Compound	Space group	System	Method	Result
NiAs-type MoN	P63/mmc	+3% biaxial strain in the (0001) plane	SevenNet-0 (machine-learned potential)	elastic strain energy 30.73 meV atom⁻¹; mean in-plane stress (negative in compression) 15.07 GPa
BaAg2SnSe4	I222, orthorhombic	under uniaxial strain of +3% in the [001] direction, other dimensions fixed	MACE-MPA-0+D3(BJ) (machine-learned potential)	elastic strain energy 3.177 meV atom⁻¹; σ (uniaxial, tension positive) 1.221 GPa
W3Ag	P2/m, monoclinic	ε_biax = +1% in the (001) plane, all other strains zero	EAM (force field)	elastic strain energy 5.964 meV atom⁻¹; mean in-plane stress (negative in compression) 5.641 GPa
Cd2ZnSeTe2	P3m1, trigonal	ε_biax = +1.5% in the (0001) plane, all other strains zero	PET-OMAD-S (machine-learned potential)	elastic strain energy 4.284 meV atom⁻¹; mean in-plane stress (negative in compression) 1.476 GPa